Computed values

Crystal  System  Method  Remark  Result
amorphous In-Zn oxide (In:Zn = 1:1)  Zn atom (bonded to 4 O; 3.54 Å from the defect) at an O vacancy holding one H (charge +1; as H on metal; the missing O was bonded to 2 In and 1 Zn; nearest metals In at 2.0 Å, Zn at 2.1 Å, In at 2.2 Å, In at 3.1 Å and Zn at 3.7 Å)  LAK on r2SCAN geometries  such values missed their lab check; a learned potential made the glass  quadrupole coupling C_Q of ⁶⁷Zn 18.7 MHz
amorphous InGaZnO4 of low density (5.53 g/cm³)  Zn atom (bonded to 4 O; 2.90 Å from the defect) at interstitial H (charge +1; as a hydroxyl; nearest metals Zn at 2.5 Å, Ga at 2.7 Å, In at 2.8 Å, Zn at 2.9 Å and Zn at 3.0 Å)  DFT (r2SCAN)  such values missed their lab check; a learned potential made the glass  quadrupole coupling C_Q of ⁶⁷Zn 31.0 MHz; field-gradient asymmetry η 0.49
amorphous gallium zinc oxide with an atomic Ga:Zn ratio of 1:5  Zn atom (bonded to 3 O; 3.89 Å from the defect) at an O vacancy (charge +2; the missing O was bonded to 4 Zn; nearest metals Zn at 1.9 Å, Zn at 2.4 Å, Zn at 2.7 Å, Zn at 2.8 Å and Ga at 3.1 Å)  DFT (r2SCAN)  such values missed their lab check; a learned potential made the glass; includes a lasting rearrangement of the glass  quadrupole coupling C_Q of ⁶⁷Zn 52.7 MHz; field-gradient asymmetry η 0.45
a-In–Ga–Zn–O with cation ratio In:Ga:Zn = 1:1:2  Zn atom (bonded to 4 O at 1.83 to 2.30 Å), defect-free quenched configuration #6  DFT (r2SCAN)  such values missed their lab check; a learned potential made the glass  quadrupole coupling C_Q of ⁶⁷Zn 42.0 MHz; field-gradient asymmetry η 0.51
a-In–Ga–Zn–O with cation ratio In:Ga:Zn = 1:3:2  Zn atom (bonded to 4 O; 3.63 Å from the defect) at interstitial H (charge -1; as a hydroxyl; nearest metals Zn at 2.4 Å, In at 2.7 Å, In at 2.8 Å, Ga at 2.8 Å and Ga at 3.0 Å)  DFT (r2SCAN)  such values missed their lab check; a learned potential made the glass; it may ionize in a larger cell; metals trap two of the electrons, and in HSE06 such forms are almost never as stable as charge +1  quadrupole coupling C_Q of ⁶⁷Zn 17.8 MHz; field-gradient asymmetry η 0.58
a-In–Ga–Zn–O with cation ratio In:Ga:Zn = 1:3:6  Zn atom (bonded to 4 O; 3.68 Å from the defect) (the higher in coupling of 2 such) at an O vacancy holding one H (charge -1; as H on metal; the missing O was bonded to 1 Ga and 3 Zn; nearest metals Zn at 1.4 Å, Zn at 1.4 Å, Zn at 1.6 Å, Zn at 3.4 Å and Zn at 3.4 Å)  DFT (r2SCAN)  such values missed their lab check; a learned potential made the glass; metals trap two of the electrons, and in HSE06 such forms are almost never as stable as charge +1  quadrupole coupling C_Q of ⁶⁷Zn 33.1 MHz; field-gradient asymmetry η 0.40
amorphous gallium zinc oxide with an atomic Ga:Zn ratio of 1:2  Zn atom (bonded to 4 O at 1.96 to 2.12 Å), defect-free quenched configuration #1  LAK on r2SCAN geometries  such values missed their lab check; a learned potential made the glass  quadrupole coupling C_Q of ⁶⁷Zn 5.1 MHz
a-In–Ga–Zn–O with cation ratio In:Ga:Zn = 2:1:2  Zn atom (bonded to 4 O; 2.49 Å from the defect) at an O vacancy holding two H (charge 0; as two H on metals; the missing O was bonded to 3 In and 1 Ga; nearest metals Ga at 1.9 Å, In at 2.3 Å, In at 2.6 Å, In at 2.6 Å and Ga at 3.3 Å)  DFT (r2SCAN)  such values missed their lab check; a learned potential made the glass  quadrupole coupling C_Q of ⁶⁷Zn 28.8 MHz; field-gradient asymmetry η 0.49
amorphous indium zinc oxide with an atomic In:Zn ratio of 1:5  Zn atom (bonded to 5 O; 2.54 Å from the defect) at interstitial H (charge -1; as a hydroxyl; nearest metals Zn at 2.4 Å, Zn at 2.5 Å, Zn at 2.5 Å, Zn at 2.5 Å and Zn at 2.6 Å)  HSE06 on r2SCAN geometries  such values missed their lab check; a learned potential made the glass; it may ionize in a larger cell; metals trap two of the electrons, and in HSE06 such forms are almost never as stable as charge +1  quadrupole coupling C_Q of ⁶⁷Zn 25.4 MHz
a-In–Ga–Zn–O with cation ratio In:Ga:Zn = 2:1:3  Zn atom (bonded to 4 O; 2.40 Å from the defect) at interstitial H (charge -1; as a hydroxyl; nearest metals Zn at 2.4 Å, Zn at 2.6 Å, In at 2.7 Å, In at 2.7 Å and Zn at 2.8 Å)  HSE06 on r2SCAN geometries  such values missed their lab check; a learned potential made the glass; it may ionize in a larger cell; metals trap two of the electrons, and in HSE06 such forms are almost never as stable as charge +1; includes a lasting rearrangement of the glass  quadrupole coupling C_Q of ⁶⁷Zn 21.4 MHz
amorphous indium zinc oxide with an atomic In:Zn ratio of 1:2  Zn atom (bonded to 4 O; 2.23 Å from the defect) at an O vacancy (charge +2; the missing O was bonded to 1 In and 3 Zn; nearest metals Zn at 2.0 Å, Zn at 2.2 Å, In at 2.4 Å, Zn at 2.7 Å and Zn at 3.3 Å)  HSE06 on r2SCAN geometries  such values missed their lab check; a learned potential made the glass; includes a lasting rearrangement of the glass  quadrupole coupling C_Q of ⁶⁷Zn 30.4 MHz
amorphous In-Zn oxide (In:Zn = 1:3)  Zn atom (bonded to 4 O at 1.94 to 2.07 Å), defect-free, quenched sample 3  HSE06 on r2SCAN geometries  such values missed their lab check; a learned potential made the glass; the sign means little, as η is near 1  quadrupole coupling C_Q of ⁶⁷Zn -22.1 MHz
a-In–Ga–Zn–O with cation ratio In:Ga:Zn = 2:2:1  Zn atom (neighbours O at 1.90, 2.02, 2.07 and 2.11 Å; nearest metal In at 3.07 Å; 3.83 Å from the defect) at interstitial H (charge +1; as a hydroxyl; nearest metals Ga at 2.2 Å, Ga at 2.5 Å, Ga at 2.7 Å, In at 2.8 Å and Ga at 3.3 Å)  DFT (r2SCAN)  such values missed their lab check; a learned potential made the glass  quadrupole coupling C_Q of ⁶⁷Zn 34.4 MHz; field-gradient asymmetry η 0.48
amorphous gallium zinc oxide with an atomic Ga:Zn ratio of 5:1  Zn atom (bonded to 5 O at 1.95 to 2.14 Å), defect-free quenched configuration #2  HSE06 on r2SCAN geometries  such values missed their lab check; a learned potential made the glass  quadrupole coupling C_Q of ⁶⁷Zn 27.6 MHz
amorphous In-Ga-Zn oxide (In:Ga:Zn = 2:3:1)  Zn atom (bonded to 3 O; to 4 O without the defect; 2.47 Å from the defect) at an O vacancy holding two H (charge +2; as one H on metal and a hydroxyl; the missing O was bonded to 2 In, 1 Ga and 1 Zn; nearest metals Ga at 1.8 Å, In at 2.2 Å, Zn at 2.5 Å, In at 2.5 Å and In at 3.6 Å)  LAK on r2SCAN geometries  such values missed their lab check; a learned potential made the glass  quadrupole coupling C_Q of ⁶⁷Zn 49.2 MHz
a-In–Ga–Zn–O with cation ratio In:Ga:Zn = 1:1:4  Zn atom (bonded to 4 O; 3.62 Å from the defect) at an O vacancy (charge 0; the missing O was bonded to 4 Zn; nearest metals Zn at 1.5 Å, Zn at 1.8 Å, Zn at 1.9 Å, Zn at 3.2 Å and Zn at 3.3 Å)  HSE06 on r2SCAN geometries  such values missed their lab check; a learned potential made the glass; the sign means little, as η is near 1  quadrupole coupling C_Q of ⁶⁷Zn -23.0 MHz
a-In–Ga–Zn–O with cation ratio In:Ga:Zn = 3:1:2  Zn atom (bonded to 4 O at 1.93 to 2.06 Å), defect-free quenched configuration #3  r2SCAN with semicore states  such values missed their lab check; a learned potential made the glass  quadrupole coupling C_Q of ⁶⁷Zn 30.1 MHz
a-In–Ga–Zn–O with cation ratio In:Ga:Zn = 2:1:1  Zn atom (bonded to 4 O; 3.30 Å from the defect) at an O vacancy holding two H (charge 0; as two H on metals; the missing O was bonded to 1 In, 1 Ga and 2 Zn; nearest metals In at 1.9 Å, Ga at 2.0 Å, Zn at 2.1 Å, Zn at 2.2 Å and Zn at 3.6 Å)  DFT (r2SCAN)  such values missed their lab check; a learned potential made the glass  quadrupole coupling C_Q of ⁶⁷Zn 17.6 MHz; field-gradient asymmetry η 0.77
a-In–Ga–Zn–O with cation ratio In:Ga:Zn = 5:1:3  Zn atom (bonded to 5 O; 3.98 Å from the defect) at an O vacancy holding two H (charge +2; as one H on metal and a hydroxyl; the missing O was bonded to 3 In and 1 Zn; nearest metals In at 2.0 Å, In at 2.5 Å, In at 2.6 Å, Zn at 2.6 Å and In at 3.6 Å)  HSE06 on r2SCAN geometries  such values missed their lab check; a learned potential made the glass  quadrupole coupling C_Q of ⁶⁷Zn 13.7 MHz
amorphous Ga-Zn oxide (Ga:Zn = 1:1)  Zn atom (bonded to 5 O at 1.97 to 2.43 Å), defect-free, quenched sample 1  DFT (r2SCAN)  such values missed their lab check; a learned potential made the glass  quadrupole coupling C_Q of ⁶⁷Zn -7.9 MHz; field-gradient asymmetry η 0.71
a-In–Ga–Zn–O with cation ratio In:Ga:Zn = 1:2:1  Zn atom (bonded to 5 O at 1.90 to 2.49 Å), defect-free quenched configuration #1  r2SCAN with semicore states  such values missed their lab check; a learned potential made the glass  quadrupole coupling C_Q of ⁶⁷Zn -29.6 MHz